MGGAC predicts that RuCu [I41/amd] has a computed energy band gap of 0.00 eV.
HSE06 predicts that Ga₂Cs₂BrCl₅ [P1] (+1% biaxial strain in the (001) plane) has a computed energy band gap of 4.78 eV.